Calculated properties

When one H2 molecule in AlN with an amorphous structure (at the bottleneck found in one amorphous cell, encircled by 3 Al and 3 N atoms, centered 1.78 Å from the closest unperturbed network atom, H and Al making the closest contact at 1.76 Å) is calculated with PBE0-D3(BJ) on r²SCAN+rVV10 geometries (remark: not checked against measurements; a learned potential made the glass; for the intact gas, which may also react with the glass), the permeation energy barrier ΔE_perm (top of the easiest pathway through the glass, with the free gas as zero) is 3.67 eV and the activation energy for diffusion, from the most stable site to the top of the easiest path through the glass is 3.67 eV.
When the reaction Si-O + H2 → Si-H + H-O of one molecule with one Si-O bond in Si30C10O55H30 model of organosilicate glass (SiCOH) with a methyl-to-silicon ratio of 1:3 (at one 1.63 Å bond picked for a low product, with the attacked Si bonded to 3 O and 1 C, and the leaving O to 2 Si at an angle of 145° to the bond, before the molecule comes) is calculated with r²SCAN+rVV10 (remark: the glass is a bond-switching model), the partial charge of the attacked silicon from Bader analysis is 3.16 e and the Bader charge on the leaving O atom is -1.64 e.
We ran a collision-limit estimate on ωB97M(2)//PBE0-D3(BJ) on the gas-phase reaction IrCp(cod) → Ir(cod) + Cp (cod: 1,5-cyclooctadiene) (remark: not checked against measurements) and found that its log10 of an upper bound on the high-pressure rate constant in s⁻¹ at 200 °C is -36.1, its log10 of an upper bound on the high-pressure rate constant in s⁻¹ at 300 °C is -26.2 and its log10 of an upper bound on the high-pressure rate constant in s⁻¹ at 400 °C is -19.2.
When an O atom (bonded to 1 Ga and 3 Zn; 3.41 Å from the defect) at an O vacancy holding two H (charge +2; as one H on metal and a hydroxyl; the missing O was bonded to 1 Ga and 2 Zn; nearest metals Ga at 1.8 Å, Zn at 1.9 Å, Zn at 2.9 Å, Ga at 3.3 Å and Zn at 3.4 Å) in amorphous mixed oxide of indium, gallium and zinc in the atomic proportions 1:1:4 is calculated with r²SCAN (remark: such values missed their lab check; a learned potential made the glass), the ¹⁷O quadrupolar coupling constant C_Q is 3.52 MHz and the EFG asymmetry parameter η is 0.87.
We ran PBEsol on anatase-phase TiO2 with 1 Ti replaced by Ta and 1 O replaced by N in a cell of 16 formula units (lowest arrangement found, stress-free, space group Pm, the ideal anatase cell's axes a ≤ b, single domain at 0 K and fixed strain) (remark: the same calculation in r2SCAN+rVV10 missed its lab check) and found that its differential permittivity along b averaged over fields from −1 to +1 MV/cm is 66.8, its b-axis induced polarization at E = 1 MV/cm (stiffer bias polarity) is 5.80 μC cm⁻², its energy storage density at 1 MV/cm along b, in the stiffer direction is 2.88 J/cm³, its P_ind along b at 1 MV/cm (softer field polarity) is 5.85 μC cm⁻² and its stored energy density at 1 MV/cm along the b axis for the softer field polarity is 2.90 J/cm³.
When the gas-phase reaction cyclo[CH(CH3)CH2CH2CH2CH2] → cyclo[C(CH3)CH2CH2CH2CH2] + H is calculated with optB88-vdW//PBE0-D3(BJ) (remark: not checked against measurements), the ΔHr(T = 298 K) is 380.4 kJ mol⁻¹.
We ran r²SCAN on an O atom (bonded to 1 In, 1 Ga and 1 Zn; 3.93 Å from the defect) at an O vacancy holding one H (charge +1; as H on metal; the missing O was bonded to 3 In and 1 Zn; nearest metals Zn at 1.8 Å, In at 2.1 Å, In at 2.4 Å, In at 2.5 Å and Ga at 3.6 Å) in glassy InGaZnO4 (remark: such values missed their lab check; a learned potential made the glass) and found that its ¹⁷O quadrupolar coupling constant C_Q is 4.45 MHz and its EFG asymmetry parameter η is 0.43.
We ran HISS on missing O atom near the interface of amorphous HfO2 with amorphous InGaZnO4 (0.8 Å from interface 1 in a-HfO2, coordinated by 1 Ga, 2 Hf and 1 Zn) (remark: one site in one model; one charge is only metastable; includes a wider rearrangement of the stack; not converged with the cell's size; the same calculation in HSE06 missed its lab check) and found that its (+1/0) charge transition level above the VBM of amorphous InGaZnO4 is 4.03 eV.